| Formula | Symmetry | Case | Theory | Remark | Result | expt. |
|---|---|---|---|---|---|---|
| cubic potassium hexafluorogermanate | - | (110) facet, d_slab = 8.7 Å | GAM | - | ionization potential 8.5 eV | - |
| Hf₂WSi₂ | P4/mbm, no. 127 | (101) facet, d_slab = 13.0 Å | optPBE-vdW | - | density of states within about 0.2 eV of the Fermi level 0.477 states/eV per atom | - |
| Cu₇Al₃ | C2/m, no. 12 | (100) facet, d_slab = 6.4 Å | LDA | doubtful: it includes the strain energy of another functional's geometry | surface energy 1.9 J/m² | - |
| RbCu2I3 | Pnma | - | PBEsol | - | formation energy -0.7 eV per atom | - |
| Sc₃CoZn₂ | P4/mmm, no. 123 | neutral Sc antisite on the Co site, 24-atom supercell | PBEsol+DMFT | - | largest lasting moment of a d shell in the paramagnet 0.299 μB; largest instantaneous moment of a d shell 1.496 μB | - |
| Hg₂Zn₃S₄Se | Cm, no. 8 | - | Stillinger-Weber (force field) | - | shear modulus (Hill average) 25.14 GPa; Young's modulus (Hill average) 67.73 GPa; Poisson's ratio (Hill average) 0.347; longitudinal speed of sound in a polycrystal 4.249 km/s; transverse speed of sound in a polycrystal 2.056 km/s; elastic Debye temperature 243.8 K | - |
| Pt3Cu4 | I4/mmm | - | PBEsol | - | density of states within about 0.2 eV of the Fermi level 0.643 states/eV per atom; shear modulus (Hill average) 74.18 GPa; Young's modulus (Hill average) 199.5 GPa; elastic constant C11 340.1 GPa; elastic constant C12 144.0 GPa; elastic constant C13 192.3 GPa | - |
| Sr₂Pt₄NiGe₃ | P4̄m2, no. 115 | neutral vacancy on the Ge sublattice (4-fold site), 30-atom supercell, referenced to the pure elements | BEEF-vdW | doubtful: it includes the strain energy of another functional's geometry | formation energy 1.4 eV | - |
| Ti4GeSi | P4/mcc | - | MS2 | - | density of states within about 0.4 eV of the Fermi level 0.610 states/eV per atom | - |
| Zn2Cl3Br | Pmm2 | Cd substituting for Zn (next to 2 Br and 2 Cl), 1 in 8 | HISS | - | calculated widest gap near the Fermi level 4.910 eV; calculated gap between filled and empty levels 4.910 eV | - |
| Ge6STe5 | P1 | neutral Ge vacancy (site 6 of 6), 24-atom cell | PBEsol | - | calculated widest gap near the Fermi level 0.486 eV; calculated gap between filled and empty levels 0.000 eV | - |
| In3Ga5Se6S2 | P3m1 | neutral Li interstitial, 48-atom cell, from the pure elements | optB88-vdW | doubtful: it includes the strain energy of another functional's geometry | formation energy -0.5 eV | - |
| Pb5SnSe6 | Amm2 | sheet, 1 layer | HSE06 | doubtful | electron affinity 2.9 eV | - |
| HfTi5N5 | C2/m | - | vdW-DF-C09 | - | density of states within about 0.4 eV of the Fermi level 0.476 states/eV per atom | - |
| BaAu₂AlSn | P4/nmm, no. 129 | neutral vacancy on the Sn sublattice, 30-atom supercell, referenced to the pure elements | PET-OMat-S (machine-learned potential) | - | formation energy 0.9 eV | - |
| GaAl₂N₂P | P3m1, no. 156 | (112̄0) facet, d_slab = 5.0 Å | PBEsol | - | surface energy 1.1 J/m² | - |
| MoPt5 | P-62m | - | HSE06 | - | density of states within about 0.4 eV of the Fermi level 0.791 states/eV per atom | - |
| CdI2-type nickel dioxide | - | Be substitutional on O, 1/18 substitution | HSE06+D3 | - | calculated widest gap near the Fermi level 1.789 eV; calculated gap between filled and empty levels 1.789 eV; net spin moment of the cell 2 μB; largest spin moment on one atom 0.725 μB | - |
| Ta₂MoS₅Se | - | neutral vacancy on the Ta sublattice in a sheet, 36-atom supercell | HSE06 | - | spin polarisation near the Fermi level -6.45 %; net spin moment of the cell 3 μB; largest spin moment on one atom 1.118 μB | - |
| Ba2UCuO6 | I4/m | (100) surface, 8.5 Å film | r2SCAN | - | ionization potential 4.6 eV | - |
| Mg₃SSe₂ | Immm, no. 71 | (100) facet, d_slab = 3.8 Å | LDA | - | electron affinity 3.8 eV | - |
| Sr2CN2F2 | P-3m1 | - | r2SCAN | - | lattice constant a 4.032 Å; lattice constant c 8.355 Å | - |
| Al₂TeSe₄ | I4/m, no. 87 | - | M08-HX | - | calculated widest gap near the Fermi level 4.684 eV; calculated gap between filled and empty levels 4.684 eV | - |
| Cd₅ZnS₄TeSe | Pm, no. 6 | - | Stillinger-Weber (force field) | - | bulk modulus 61 GPa | - |
| Fe₅Ni₆Ge | Immm, no. 71 | (001) facet, d_slab = 10.5 Å | HSE06 | doubtful: the cells may be in different spin or electronic states, so their differences needn't come from the stated change | largest spin moment on one atom 3.399 μB | - |
| andalusite (Al₂SiO₅) | - | C substitutional on O (site 4 of 4), 1/20 substitution | RS-DDH | doubtful | calculated widest gap near the Fermi level 4.369 eV | undoped Al2SiO5 (andalusite, Pnnm): band gap = 9.2 eV (300 K, normal-incidence specular reflectance) |
| Pd₂Ga₂Al | P3̄m1, no. 164 | - | PET-OMat-S (machine-learned potential) | - | bulk modulus 108 GPa | - |
| Sc₃AsTe₂ | C2/c, no. 15 | (010) facet, d_slab = 12.0 Å | r2SCAN | - | mean distance to the nearest neighbour 2.768 Å; distance between the film's outermost nuclei 10.73 Å; shortest distance between two atoms 2.667 Å | - |
| Ag₆Zn₆Sn | C2/m, no. 12 | neutral B interstitial, 26-atom supercell | r2SCAN | - | density of states within about 0.4 eV of the Fermi level 0.240 states/eV per atom | - |
| PtAg | Pmmn, no. 59 | Au substitutional on Ag, 1/16 substitution | OFR2 | doubtful: it includes the strain energy of another functional's geometry | substitution energy 0.1 eV | - |
| fluorite-type PtAl2 | Fm-3m | Zn substituting for Pt, 1 in 8 | HSE06 | - | density of states within about 0.4 eV of the Fermi level 0.325 states/eV per atom | - |
| HfMoSn₂Se₈ | - | Bi substitutional on Sn in a sheet, 1/6 substitution | HSE06 | doubtful: a reported test of magnetic order or of stability may not show what is said of it | work function 5.6 eV | - |